First-principles data

## InAl3PBi3 (Pmm2)
PET-OMAD-S (machine-learned potential) results
average volume per atom: 29.6 Å³/atom

## Cs2NaScCl6 double perovskite (Fm-3m), +2% biaxial strain in the (001) plane
HSE06 results
average volume per atom: 30.6 Å³/atom

## V₂MoZrN₄ (P6̄m2, #187)
r2SCAN+rVV10 results
average volume per atom: 9.8 Å³/atom

## Sr₄BiSbBr₂ (P2₁/m, #11)
PBEsol results
average volume per atom: 35.9 Å³/atom